Computed values

1. a-Ga-Zn-O (cation ratio Ga:Zn = 5:1), Ga atom (with a share of the trapped electrons; neighbours O at 1.92, 1.93 and 1.96 Å; nearest metal Ga at 2.39 Å; 3.39 Å from the defect) at interstitial H (charge -1; as a hydroxyl; nearest metals Ga at 2.5 Å, Ga at 2.5 Å, Ga at 2.5 Å, Zn at 2.6 Å and Ga at 3.2 Å): DFT-r2SCAN (remark: a learned potential made the glass; metals trap two of the electrons) s-electron gain inside the atomic sphere vs. the same atom with no defect 0.14